Task: estimate the DFT-r2SCAN result for As migration by the vacancy mechanism in 4H-SiC (P63mc) (path: the lowest for long-range travel, on Si's site, paired with a vacancy of Si, charge +1) (remark: a change of spin could lower the barrier; a rival form or path lies close; not checked against measurements).
Answer: energy barrier to migration with the cell volume changed hydrostatically by -1.5% 5.861 eV, energy barrier to migration with the cell volume changed hydrostatically by +1.5% 5.439 eV, migration barrier E_m (ε_biaxial = -2%, (001) plane) 5.911 eV, migration barrier E_m (ε_biaxial = +2%, (001) plane) 5.384 eV, E_m under [100] uniaxial stress at -1% strain (most favourable orientation) 5.561 eV and E_m under [100] uniaxial stress at +1% strain (most favourable orientation) 5.557 eV